We ran r²SCAN+rVV10 on the reaction GeCl2(g) → GeCl2* (addition to dangling bonds; the Ge atom bridges the two sites) at the two atoms of the upper terrace's last dimer (bare Si and bare Si) on otherwise H-covered Si(001)-2×1 with rebonded SB steps (4.73 nm² cell) (remark: not checked against measurements; one of the step's bonds has already formed) and found that its adsorption energy before reaction (negative if bound) is -1.39 eV. We ran rev-vdW-DF2//r²SCAN+rVV10 on the reaction O-Hf(C5H5)(OH)2* + H2O → O-Hf(OH)3* + CpH (co-reactant's ligand exchange; following O-H* + HfCp(NMe2)3 → O-Hf(C5H5)(NMe2)2* + HNMe2 and then O-Hf(C5H5)(NMe2)2* + H2O → O-Hf(C5H5)(NMe2)(OH)* + HNMe2 and then O-Hf(C5H5)(NMe2)(OH)* + H2O → O-Hf(C5H5)(OH)2* + HNMe2; the grafted Hf is bonded to one O of the surface) on α-cristobalite SiO2(101) with 4.9 single Si-OH groups per nm² (lateral cell area of 1.63 nm²) (remark: not checked against measurements) and found that its adsorption energy before reaction (negative if bound) is -0.70 eV, its reaction energy (from the separated reactants to the separated products) is 0.27 eV, its reaction energy (from the separated reactants to the separated products, at the best site found) is 0.15 eV, its reaction energy (from the separated reactants to the adsorbed products, before desorption) is -0.06 eV and its desorption energy of the gaseous product is 0.33 eV.